According to PBEsol+DMFT, cubic LuMn6Se8 [No. 225] (uniaxial ε_[111] = +2%, ε⊥ = 0) (remark: not the ground state) has a theoretical band-gap energy of 0.00 eV.
At the PBEsol level, trigonal HfTi3Si2C6 [No. 156] (+0.8% uniaxial strain parallel to [11-20]) shows a theoretical band-gap energy of 0.72 eV.
According to HSE06, tetragonal Sc3Cu4 [No. 139] (+1.6% equibiaxial strain in (001)) has a theoretical band-gap energy of 0.00 eV.
At the HSE06 level, orthorhombic Cs6O2ClBr [No. 65] (same cell size and shape as Rb6O2ClBr) shows a theoretical band-gap energy of 2.02 eV.
At the HSE06 level, In4Ta2O11 [P-1] shows a theoretical band-gap energy of 3.22 eV.
According to r²SCAN, monoclinic Ca3Hg2As4 [No. 12] has a theoretical band-gap energy of 0.00 eV.
At the PBEsol+DMFT level, rhombohedral Mg2MoInO6 [No. 146] (+2% equibiaxial strain in (0001)) shows a theoretical band-gap energy of 0.00 eV.
According to rev-vdW-DF2, tetragonal HgF (dimercury difluoride) [No. 139] (remark: doubtful: two programs disagree under rev-vdW-DF2) has a theoretical band-gap energy of 1.59 eV.
According to HSE12s, In2Ga2Te3S [Cmmm] has a theoretical band-gap energy of 0.20 eV.
According to WC, Sr6TeS4Se [C2/m] (at 2 GPa) has a theoretical band-gap energy of 1.89 eV.
At the HISS level, trigonal Sc9In3N2 [No. 164] shows a theoretical band-gap energy of 0.00 eV.
At the HSE06 level, tetragonal Li2MoS4 [No. 121] shows a theoretical band-gap energy of 2.14 eV.